First-principles data

At the r2SCAN+rVV10 level, NaLi$_{3}$Be$_{2}$TeS$_{3}$ (Cm) shows a formation energy from the elements of -1.19 eV atom⁻¹.
According to HSE06 hybrid DFT, Li$_{2}$ScBiTe$_{4}$ (P2/m) (remark: without LO-TO splitting) has a highest phonon wavenumber at q = 0 (without LO–TO splitting) of 239 1/cm.